Calculated properties

ordered Ta4CoAl0.5Ga0.5 (space group #89), (001) biaxial strain, ε∥ = -3%, ε⊥ = 0
functional: PBEsol
density of states N(E) averaged over approximately EF ± 0.4 eV: 0.753 states/eV per atom
strain energy: 48.16 meV atom⁻¹
half-trace of the in-plane stress tensor (compression negative): -17.14 GPa

Mo4Cr3WMn4Mg4 (space group P-43m)
functional: PBEsol
remark: doubtful
density of states N(E) averaged over approximately EF ± 0.4 eV: 0.694 states/eV per atom
spin polarisation near the Fermi level: -42.66 %
maximum spin magnetic moment on a single atom: 2.009 Bohr magnetons

copper indium diselenide (space group #12), P2/m configuration, 50% heteroatomic pairs
functional: PBEsol
crystallographic density Dx: 7.112 g/cm3
mean nearest-neighbor separation: 2.648 angstrom
expt.: CuInSe2 (chalcopyrite, I-42d): density 5.77 g/cm³

Ba3Fe2CuO8 (space group #47)
functional: PET-OMat-S (machine-learned potential)
volume: 14.0 Å³/atom

ordered SnS0.2Se0.6Te0.2 (space group #160)
functional: PET-OMat-S (machine-learned potential)
remark: without LO-TO splitting
top zone-centre optical mode: 199 1/cm

NbCo4Mo5 (space group #123), using the NbW4Mo5 cell parameters
functional: GAM
density of states N(E) averaged over approximately EF ± 0.2 eV: 1.017 states/eV per atom
spin polarisation near the Fermi level: 5.88 %
maximum spin magnetic moment on a single atom: 1.960 Bohr magnetons

ordered Lu2In0.5Ga0.5N (space group #187), using the Y4InGaN2 cell parameters
functional: HSE06
density of states N(E) averaged over approximately EF ± 0.2 eV: 0.398 states/eV per atom
modulus of rigidity (Hill average): 57.51 GPa
isotropic Young's modulus in the Voigt–Reuss–Hill (VRH) scheme: 136.7 GPa
elastic modulus C11: 153.0 GPa
elastic modulus C12: 35.07 GPa
elastic modulus C13: 33.23 GPa

WOBr2I2 (space group P-1), P-1 order with 57% unlike pairs
functional: HSE06
calculated band gap: 0.77 eV

NbMoTe4 (space group #164)
functional: r2SCAN-L
remark: doubtful: it includes the strain energy of another functional's geometry
enthalpy of formation: -0.39 eV/atom

Ca2MnO3 (space group #71)
functional: LDA
maximum spin magnetic moment on a single atom: 4.280 Bohr magnetons

Mn3Zn11 (space group #71)
functional: LDA
total magnetic moment per atom: 0.55 μB/atom

V4O5 (space group #87)
functional: PET-OMat-S (machine-learned potential)
softest optical mode frequency at q = 0 (negative if unstable): -184.8 1/cm

ordered Cd2SnS1.5Se1.5 (space group #8)
functional: PBEsol
⟨d⟩ from the Cd site to its 6 NNs: 2.790 angstrom

ordered Si0.3Ge0.7 (space group #119)
functional: GFN1-xTB (tight binding)
calculated band gap: 0.19 eV

HgZn4Te5 (space group R3m)
functional: Stillinger-Weber (force field)
volume: 29.4 Å³/atom

Pb2SnZnTe4 (space group #123), P = 2 GPa
functional: r²SCAN
unit cell dimension a: 4.438 angstrom
unit-cell edge length c: 12.39 angstrom
crystallographic density Dx: 7.547 g/cm3
mean nearest-neighbor separation: 2.998 angstrom
shortest Pb–neighbor distance in the first coordination shell: 3.031 angstrom
longest center-to-vertex distance in the Pb coordination polyhedron: 3.163 angstrom

ferric iodide (space group #148), using the RuI3 cell parameters
functional: r2SCAN+rVV10
mean nearest-neighbor separation: 2.743 angstrom
⟨d⟩ from the Fe site to its 6 NNs: 2.744 angstrom

CoRu2Sb (space group Fm-3m)
functional: rVV10
density of states N(E) averaged over approximately EF ± 0.2 eV: 1.078 states/eV per atom
average Fermi velocity: 2.122 10⁵ m/s
spin polarisation near the Fermi level: -19.63 %
maximum spin magnetic moment on a single atom: 1.772 Bohr magnetons
magnetocrystalline anisotropy K per atom (K > 0 for an easy axis): 0.000 meV atom⁻¹
MAE per unit volume (positive for easy-axis anisotropy): 0.000 MJ/m³

Zr3Co4Si4 (space group #71), (001) biaxial strain, ε = -2.4%
functional: PBEsol
density of states N(E) averaged over approximately EF ± 0.4 eV: 0.659 states/eV per atom
strain energy: 20.30 meV atom⁻¹
half-trace of the in-plane stress tensor (compression negative): -10.28 GPa

SrCaAg2O4 (space group C2/m)
functional: r²SCAN
hole effective mass (harmonic mean over directions): 0.817 m_0
E − E(P-1 ordering): 17.65 meV atom⁻¹

AuCd2AlTe4 (space group I-42m)
functional: PBEsol
electron effective mass: 0.04 m_0

Nb2WReSe8 (space group #25)
functional: PBEsol
density of states N(E) averaged over approximately EF ± 0.4 eV: 0.493 states/eV per atom
maximum spin magnetic moment on a single atom: 0.000 Bohr magnetons

epsilon-plutonium (space group #229)
functional: OFR2
remark: not the ground state
density of states N(E) averaged over approximately EF ± 0.2 eV: 5.260 states/eV per atom
average Fermi velocity: 1.715 10⁵ m/s
spin polarisation near the Fermi level: 77.65 %
maximum spin magnetic moment on a single atom: 5.340 Bohr magnetons
ΔE relative to P21/m: 843.4 meV atom⁻¹

PtCo2Ni2Si10 (space group #160), P = 3 GPa
functional: optB88-vdW
density of states N(E) averaged over approximately EF ± 0.4 eV: 0.218 states/eV per atom

Ag2AlH5 (space group #123)
functional: PBEsol
enthalpy of formation: 0.47 eV/atom

CrSn2O6 (space group #136), ε_[110] = -2.4%, uniaxial
functional: r²SCAN
volume: 11.1 Å³/atom

Sr2IrPtSi2 (space group #115), +5.4% shear deformation between [100] and [001]
functional: PBEsol+SOC
calculated band gap: 0.00 eV

LuVPO (space group #51)
functional: SevenNet-l3i5 (machine-learned potential)
compression modulus: 110 GPa

Pb2HgS3 (space group #71)
functional: LDA
enthalpy of formation: -0.45 eV/atom

cobalt metaphosphate (space group #162), using the CoAs2O6 cell parameters
functional: PBEsol
modulus of rigidity (Hill average): 65.17 GPa
isotropic Young's modulus in the Voigt–Reuss–Hill (VRH) scheme: 159.7 GPa
elastic modulus C11: 275.5 GPa
elastic modulus C12: 85.97 GPa
elastic modulus C13: 11.47 GPa
elastic modulus C33: 159.6 GPa

Sr2ErPt4Si3 (space group P-4m2), on the lattice of Sr2ErPt4Ga3
functional: PBEsol
mean nearest-neighbor separation: 2.700 angstrom
mean radius of the first coordination shell around the silicon site: 2.687 angstrom

SrRuTeO6 (space group #149)
functional: HSE06
remark: doubtful
electron effective mass: 2.56 m_0